According to r²SCAN, C15 LaOs2 (space group Fd-3m) has a DOS(E_F) (with SOC) of 1.02 per eV per atom and a cohesive energy with SOC of 6.54 eV per atom.